1. La2Pd4Al3Si (P-4m2), +1.6% biaxial strain in the (100) plane: r2SCAN+SOC calculated VBM–CBM gap 0.00 eV
2. gamma-SeO2 (Pmc21), +5.4% shear strain between [001] and [100]: HSE06+D3(BJ) calculated minimum direct energy gap 5.258 eV